{"formula": "zincblende GaP", "sg": "F-43m", "case": "substitutional lanthanum impurity at the gallium site (La_Ga)", "xc": "HSE06", "remark": "this charge state isn't settled", "nearest-neighbour La–P distance, charge state +2 [Å]": 2.75, "La dopant offset from the lattice site at q = +2 [Å]": 1.08, "nearest-neighbour La–P distance, charge state +1 [Å]": 2.71, "La dopant offset from the lattice site at q = +1 [Å]": 0.86, "nearest-neighbour La–P distance, charge state 0 [Å]": 2.66, "La dopant offset from the lattice site at q = 0 [Å]": 0.94}